With DFT-r2SCAN, we obtain for FeCo7 in Fmmm a Fe 3d projected DOS at the Fermi level (states/eV per Fe atom) of 0.41 and a Co 3d projected DOS at the Fermi level (states/eV per Co atom) of 0.51. With DFT-HSE06, we obtain for LiMgAlH6 in P321 a calculated smallest valence-to-conduction band separation at the same k-point of 4.76 eV and a calculated electronic band gap Eg with SOC included of 4.54 eV. Calculations on LiHP2O6 in C2/c with DFT-r2SCAN yield an E(VB) − E(VB−1) of 0.00 eV. Calculations on Na4CeAc3S8 in R-3m with r2SCAN+rVV10 yield a density-of-states mass of conduction electrons of 10 m_0, a CB effective density of states at room temperature of 8.1e+20 cm^-3, an energy separation to the next conduction band of the same spin of 0.01 eV, an energy separation to the opposite-spin conduction band minimum of 0.09 eV, an effective hole mass for density of states calculations of 18 m_0 and an effective valence band density of states (300 K) of 1.9e+21 cm^-3. With DFT-r2SCAN, we obtain for LaY2Ni2B2N3 in I4/mmm an average volume per atom of 13 Å³ per atom. With r2SCAN+U, we obtain for CoAu2F8 in P21/c a distance between the nearest gold and fluorine atoms of 1.91 Å and a distance between the nearest cobalt and fluorine atoms of 2.00 Å. With DFT-r2SCAN, we obtain for Pr2Rh3Si in R-3m an average volume per atom of 18 Å³ per atom. With DFT-r2SCAN, we obtain for Sr2BiInO6 in Pn-3 a distance between the nearest bismuth and oxygen atoms of 2.09 Å, a distance between the nearest indium and oxygen atoms of 2.14 Å and a distance between the nearest strontium and oxygen atoms of 2.52 Å. Calculations on Sb2OSeS in C2/m with r2SCAN+rVV10 yield a mh* (5° from a) of 0.61 m_0, an effective mass of holes in the b direction of 1.6 m_0 and an effective mass of holes at 5° to the ab-plane normal of 2.1 m_0. With DFT-r2SCAN, we obtain for RaRu2O6 in P-31m an in-plane electron effective mass m*ab of 18 m_0 and a me*[001] of 3.9 m_0. With DFT-r2SCAN, we obtain for La2Ag3ZnGa4 in P-4m2 a formation energy of -0.5 eV/atom. With DFT-r2SCAN, we obtain for TaNi2Al5 in I4/mmm a stiffness matrix element C11 of 281 GPa, a stiffness matrix element C12 of 73.0 GPa, a stiffness matrix element C13 of 108 GPa, a stiffness matrix element C33 of 245 GPa, a stiffness matrix element C44 of 116 GPa and a stiffness matrix element C66 of 89.3 GPa.